r2SCAN+U+rVV10 gives LiAgFeBr₅ (lithium silver iron bromide) in C2/c, no. 15 a volume of 28.0 Å³/atom.